Simulation summary

| Compound | Space group | Case | Method | Remark | Result |
|---|---|---|---|---|---|
| gas-phase dissociative electron attachment e⁻ + InMe2(O2CH) → InMe2 + O2CH⁻ | - | - | B2GP-PLYP-D3(BJ)//ωB97X-D3(BJ) | not checked against measurements | reaction threshold energy from thermochemistry at 0 K 1.21 eV |
| Si_Co substitutional defect at the Σ11 (113) symmetric [1-10]-tilt grain boundary in fluorite CoSi2 | - | antisite at the lowest-energy site, one per 0.94 nm² | r²SCAN | - | shortest Si-Co bond length at the antisite atom 2.22 Å; nearest-neighbor Si-Si separation around the Si antisite 2.31 Å; Bader charge of the antisite Si atom -0.15 e; Voronoi-partitioned volume per atom for the Si antisite atom 13.2 Å^3 |
| fully strained (unrelaxed in-plane) epitaxial Co layer on Pd(110) | - | - | r²SCAN+rVV10 | - | biaxial strain ε vs. fcc (110) at equal volume per atom (tensile > 0) 11.8 % |
| gas-phase reaction Mo(OiPr)6 + NH3 → Mo(NH2)(OiPr)5 + iPrOH | - | - | ωB97M-V//PBE0-D3(BJ) | not checked against measurements; the barrier from the reactants' complex may be much higher | enthalpy of activation at 298 K (one step, relative to separated reactants) 90.9 kJ/mol; ΔG‡ (298 K, 1 bar), one step, relative to separated reactants 147 kJ/mol; ΔG‡ (500 K, 1 bar), one step, relative to separated reactants 184 kJ/mol; ΔG‡ (700 K, 1 bar), one step, relative to separated reactants 219 kJ/mol |
| atomic I adsorbed on Al-terminated θ-CuAl2(001) precovered with 8.2 Cl per nm² | - | periodic surface cell of 1.46 square nanometres | RPBE//rev-vdW-DF2 | the same calculation in rev-vdW-DF2 missed its lab check on clean surfaces; the surface itself rearranges; the layer rearranges into a higher form than its reference, and a lower one may exist | adsorption energy ΔE_ads (exothermic negative) -1.22 eV; change in adsorbate binding energy from the clean surface (positive = weakened, negative = strengthened) 1.17 eV |
| gallium nitride | - | defect pair of a S substitutional on N and a N-site vacancy (SN–VN), charge 0, atom: N with 4 Ga at 1.90 to 1.99 Å, 3.4 Å from the defect | HSE06 ΔSCF on r²SCAN geometries | such values missed their lab check | change in nitrogen 1s binding energy from its perfect-crystal value -0.54 eV |
| surface reaction IrH(PF3)2* → Ir(PF3)2* + H* on the Si-terminated IrSi(011) surface (axes b < a < c) | - | - | harmonic transition-state theory on r²SCAN+rVV10//rev-vdW-DF2 | the same calculation in rev-vdW-DF2 missed its lab check on barriers | log10(k_f/s⁻¹) at 200 °C 7.5; log10(k_f/s⁻¹) at 300 °C 8.5; log10(k_f/s⁻¹) at 400 °C 9.2; log₁₀(k_−1/s⁻¹), reverse step, per site with θ = 1 for each reacting adsorbate, T = 300 °C 8.0 |
| wurtzite ZnO doped with 33.3% Mg on the cation sites | - | (0001) film, in-plane biaxial strain +1%, a single quasi-random Zn32Mg16O48 configuration | GGA-PBEsol | not checked against measurements | static dielectric tensor component ε_11 = ε_22 at constant strain (3 ∥ c) 8.14; low-frequency dielectric constant for E ∥ c, clamped cell 9.35 |
| 4H-SiC | P63mc | interstitial Fe, net spin 0 μB at charge +2 and 1 μB at charge +1, in a metastable form at charge +1 | HSE | a lower electronic state was found; such values missed their lab check | 0 K emission peak width (FWHM) for capture of a CBM electron by the +2 charge state 0.40 eV; emission FWHM at 0 K for hole capture in charge state +1 0.42 eV |
| titanium disilicide | Fddd, #70 | free-standing (001) nanofilm (thickness 1.7 nm), a < b < c, 8 atomic layers thick, ordered N adlayer on the top surface at 5.1 atoms/nm² | r²SCAN | magnetic here, unlike the bulk, perhaps spuriously; functionals differ widely on its moments | DOS(E_F) normalised by the number of atoms in the conductor 0.374 states/(eV atom) |
| low-cristobalite SiO2(101) (single-silanol coverage: 4.9 nm⁻²) | - | band of the torsion of OH bonded to Si (2 modes per cell) at the reacting site before the step Hf-O-H* + ZrCl4 → Hf-O-ZrCl3* + HCl (earlier: HfCl4 binds at O-H and loses Cl as HCl, then H2O replaces the grafted group's Cl with OH, releasing HCl (three times)), slab model with a cell area of 1.6 nm² | GGA-PBEsol | not checked against measurements; rough, from few k-points | integrated IR absorption intensity per cell, summed over both in-plane polarisations 280 km/mol |
| cobalt monosilicide | P2_13, #198 | Ta substitutional on Si (TaSi) | LAK + defect scattering theory | not checked against measurements; only the initial slope, as a whole at.% may add far less; may not be converged with the cell's size | residual resistivity increase per at.% of defects, dilute limit 88.6 μΩ cm per at.% |
| substitutional Cl at the O site in a-InGaZnO with In:Ga:Zn = 2:1:2 | - | O site, original bond lengths 1.82 Å (Ga) and 2.17, 2.27, 2.31 Å (In) | HISS | a learned potential made the glass; not checked against measurements; one site in one model | transition level ε(-1/+1) measured down from the CBM -0.80 eV |
| clean molybdenum (110) surface | - | MoO2Br2 adsorbed on a full inhibitor layer of bis(dimethylamino)dimethylsilane (bound by SiMe2(NMe2)2 → SiC6H17N2* + ½ H2; 2.0 per nm²), less one molecule per cell,, 1.54 nm² periodic slab model | transition-state theory on rev-vdW-DF2//r²SCAN+rVV10 | not checked against measurements; with estimated vibrations | molecular desorption activation energy from the local Arrhenius slope at 400 °C 5.31 eV; log10 of the rate coefficient for molecular desorption in s⁻¹ at 250 °C -33.0; log10 of the rate coefficient for molecular desorption in s⁻¹ at 400 °C -21.6; log10 of the rate coefficient for molecular desorption in s⁻¹ at 550 °C -14.3 |
| the reaction cyclo[CH(SiH)CHCHCHCH]* → (Cp)* + SiH* on Si-terminated TiSi(210) (axes b < c < a) | - | - | optB88-vdW//rev-vdW-DF2 | the same calculation in rev-vdW-DF2 missed its lab check | forward activation barrier from the adsorbed reactant 0.61 eV |
| first transition state in the aqueous cleavage of the Mo-O bond of MoO2(OH)-OMoO2OH (a cluster model of MoO3) by acetic acid | - | 3 further explicit waters, etchant at 1 mol/L, a path on which the metal first binds the new group; at this point: Mo-O forms and H transfer | ωB97M-V/SMD//B3LYP-D4 | - | Wiberg bond index of the Mo–O bond to the leaving group 0.70; intrinsic atomic orbital partial charge on the central molybdenum atom 1.91 e; leaving O atom charge (IAO) -0.81 e; Mo-O Wiberg bond order (forming bond) 0.11 |
| a-InGaZnO (In:Ga:Zn = 4:2:3) | - | O atom (bonded to 2 In and 2 Zn at 1.98 to 2.22 Å), pristine, quenched model 2 | r²SCAN | such values missed their lab check; a learned potential made the glass | C_Q (e²qQ/h) of ¹⁷O 1.47 MHz; electric field gradient asymmetry parameter 0.61 |
| the aqueous cleavage of the Ga-O bond of Ga(OH)2(H2O)-OGa(OH)2(H2O) (a cluster model of Ga2O3) by HF | - | 3 further explicit waters, etchant at 1 mol/L, a path on which the metal first binds the new group | ωB97M-V/C-PCM//B3LYP-D4 | this method missed its lab check; includes the metal's uptake of water; the metal may hold too few waters; forms with a further bridge, which can be much lower, were left out | Gibbs free energy of association of the separated reactants into the reactant complex at 25 °C -5.9 kJ/mol; Gibbs energy of activation Δ‡G for TS1 measured from the isolated reactants (formation of the Ga-F bond, 25 °C) 23.7 kJ/mol; ΔG of the intermediate vs. separated reactants (bond intact, new ligand other than H2O on the metal, 25 °C) -32.8 kJ/mol; G(TS2) − G(separated reactants) for the Ga–O bond-breaking step at 25 °C -3.1 kJ/mol; Gibbs energy ΔG of the post-reactive complex relative to the reactants at infinite separation (25 °C) -18.2 kJ/mol |
| clean Si(001)-2×1 | - | reaction Sb (adatom) + Si (top layer) → Sb (top layer) + Si (adatom) (incorporation of an adatom), 2.36 nm² cell | HSE06-D3(BJ)//r²SCAN+rVV10 | not checked against measurements | E_incorp (negative if energetically favourable) -0.34 eV |
| gaseous Ni(OMe)2⁺ | - | quartet, cation of: dimethoxonickel | r²SCAN-D4//ωB97X-D3(BJ) | the doublet is spin-contaminated, so the true gap may differ much; a ground state's spin is unsure | relative electronic energy of the doublet state (quartet = 0) 0.22 eV |
| one rhenium atom on free-standing monolayer 1H-WS2 with one tungsten vacancy | - | at its adsorption site | r²SCAN+rVV10 | - | atoms-in-molecules (AIM) charge on Re 1.04 e; r_min(Re–S) 2.38 Å; r_min(Re–W) 3.18 Å |
| the aqueous cleavage of the B-O bond of [B(OH)3-OH]⁻ by HF | - | 3 further explicit waters, etchant at 1 mol/L, dissociative path | DLPNO-CCSD(T)/CBS//B3LYP-D4 plus ωB97M-V/SMD solvation | this method missed its lab check | Gibbs free energy of association of the separated reactants into the reactant complex at 25 °C 6.1 kJ/mol; Gibbs energy of the first transition state relative to the separated reactants (B-O breaks, 25 °C) 12.6 kJ/mol; Gibbs free energy of the intermediate (bond cleaved, nothing in its place) relative to the separated reactants at 25 °C -24.9 kJ/mol; G(TS2) − ΣG(isolated reactants) for the B–F bond-forming step at 25 °C 2.1 kJ/mol; Gibbs energy ΔG of the post-reactive complex relative to the reactants at infinite separation (25 °C) -26.8 kJ/mol |
| a-InGaZnO (In:Ga:Zn = 2:1:3) | - | In atom (bonded to 6 O; to 5 O without the defect; 3.88 Å from the defect) at an O vacancy (charge 0; the missing O was bonded to 1 In, 1 Ga and 2 Zn; nearest metals Ga at 1.7 Å, In at 1.9 Å, Zn at 2.0 Å, Zn at 2.6 Å and Ga at 2.8 Å) | r²SCAN | such values missed their lab check, which had only other elements; a learned potential made the glass; it may ionize in a larger cell | ¹¹⁵In C_Q 128 MHz; electric field gradient asymmetry parameter 0.52 |
| La,Mo-codoped polar orthorhombic HfO2 (Pca2₁) with 6.25% La and 3.12% Mo on the cation sites | - | σ = 0, Hf29La2MoO64 SQS (one configuration), lowest path found for P reversal of 32 f.u., no constraint on the path | r²SCAN+rVV10 | not checked against measurements | activation barrier for ferroelectric switching 36.2 meV per formula unit |